r²SCAN on r²SCAN+rVV10 geometries gives a free-standing (110) film of 2 cation layers cut from tetragonal (P42/nmc) HfO2 (indexed on a 3.6 × 3.6 × 5.2 Å cell, in-plane lattice relaxed, with areas as cut, bare, held to its symmetry) (remark: not checked against measurements; the film left that phase as it relaxed, and what it became depends on the search) a surface excess energy per unit area relative to the parent crystal, averaged over both sides of 2.424 J/m^2, a ΔE_tot w.r.t. the bulk P21/c phase of 2114.8 meV per cation and a magnitude of the vacuum-level offset between the two faces of 0.00 eV.
RPBE//rev-vdW-DF2 predicts that the RhSi(110) surface (Pnma) (outer planes as cut: Si/Rh2/Si/Si at depths of 0.0/0.5/1.0/1.4 Å, axes: 5.6 × 3.1 × 6.4 Å) (remark: not checked against measurements) has an E_surf of 1.75 J/m^2.
r²SCAN on r²SCAN+rVV10 geometries predicts that a C atom (bonded to 3 H and N; one of 2 alike) of intact adsorbed HNMe2 on α-cristobalite SiO₂(101) slab with a surface F density of 4.9 atoms/nm² (areal coverage of 0.61 per square nanometer) has a C Bader charge (ground state) of 0.31 e, a Bader charge on core-ionised C, counting the hole's positive charge of -0.81 e, a screening electrons gained by the adsorbate with the core hole (Bader count, which overstates charge transfer) of 0.09 and a CLS_max − CLS_min for C 1s over like atoms (initial state) of 0.14 eV.
optB86b-vdW on r²SCAN geometries gives W on Ti's site in TiB2 (P6/mmm) (remark: not checked against measurements; may not be converged with the cell's size) a solution energy of W relative to bulk W and bulk Ti of 2.11 eV.
rev-vdW-DF2 predicts that Mo(cyclo[CCHCHCHCHCH]) adsorbed on Mo(321) precovered with 7.2 C per nm² (1.11 nm² cell) (remark: this method missed its lab check on clean surfaces; the surface itself rearranges; the layer rearranges into a higher form than its reference, and a lower one may exist) has a formation energy referenced to solid Mo and gas-phase CH₄ and H₂ of 4.31 eV and an adsorption energy penalty vs. the clean surface (positive = weaker binding) of -0.37 eV.
r²SCAN + Boltzmann transport with a constant mean free path predicts that RuSc₃C₄ (Immm) (structure optimized with r2SCAN, axes chosen so that c > b > a) (remark: not checked against measurements; the lattice has imaginary phonons at 295 K in one or more functionals) has an orbital magnetoresistance with the field perpendicular to the current (three-axis average, field × mean free path = 100 T nm) of 1.9 %, an orbital magnetoresistance with the field perpendicular to the current (three-axis average, field × mean free path = 1000 T nm) of 43 %, a relative resistivity change from orbital motion in a longitudinal magnetic field, averaged over three axes at Bℓ = 100 T nm of 0.82 % and a relative resistivity change from orbital motion in a longitudinal magnetic field, averaged over three axes at Bℓ = 1000 T nm of 11 %.
HSE06 gives an O vacancy in amorphous In-Ga oxide (In:Ga = 1:5) (mean over 3 sites with 4 Ga around the O site, Fermi level at the conduction band minimum, against ½O2) (remark: a learned potential made the glass; not checked against measurements) a charged-state formation energy (q = +2) of 3.66 eV and a charged-state formation energy (q = 0) of 4.06 eV.
r²SCAN+rVV10 predicts that the reaction GeCl4(g) → GeCl3* + Cl* (dissociative adsorption; GeCl3 goes to the Ge atom and Cl to the Si atom) at the two atoms of one dimer (bare Si and bare Ge) on hydrogen-passivated (2×1) reconstruction of the silicon (001) surface, outside the reaction site (in-plane supercell area 2.36 nm²) has a ZPE correction to the activation barrier, relative to the adsorbed state of 0.00 eV, a ZPE correction to the transition state energy, referenced to the separated reactants of 0.00 eV, a zero-point vibrational energy (ZPVE) correction to the adsorption energy of the reactant before it reacts of 0.01 eV and a ZPE correction to the reaction energy, separated reactants → product of 0.03 eV.
transition-state theory on r²SCAN+rVV10 predicts that TiCl4 adsorbed on a full inhibitor layer of acetic acid (bound by AcOH + OH* → C2H3O2* + H2O; 4.1 per nm²), less one molecule per cell, on non-crystalline TiO₂ with 4.1 surface OH groups per square nanometer (in-plane cell area 1.46 nm²) (remark: not checked against measurements; one patch of a glass that a learned potential made; with estimated vibrations) has an Arrhenius desorption activation energy of the intact molecule at 250 °C of 0.81 eV, a log10(ν_des / s⁻¹) for desorption of the intact molecule at 250 °C of 17.5, a log10[k_des,mol (s⁻¹)] at 150 °C of 7.8, a log10[k_des,mol (s⁻¹)] at 250 °C of 9.7 and a log10[k_des,mol (s⁻¹)] at 350 °C of 11.0.
rev-vdW-DF2 with HSE06 band edges gives silicon-site yttrium in β-Si₃N₄ (using elemental reference phases for the atomic chemical potentials) (remark: not converged with the cell's size; not checked against measurements) a formation energy (E_F = E_g/2) of 1.80 eV and an equilibrium charge state for a mid-gap Fermi level of -1 e.
ωB97M-V without VV10//ωB97X-D3(BJ) predicts that gaseous Ta(NEtMe)2 (name: bis(ethylmethylamido)tantalum) (remark: not checked against measurements) has a rotationally averaged electronic polarisability in the static limit of 24.5 Å^3.
r²SCAN+rVV10 gives HNMe2 adsorbed on bare In0.5Ga0.5As(110) (coverage 0.69 × 10¹⁴ cm⁻², molecular state) (remark: this method missed its lab check; the alloy is an ordered stand-in) an adsorption energy (negative if bound) of -1.46 eV.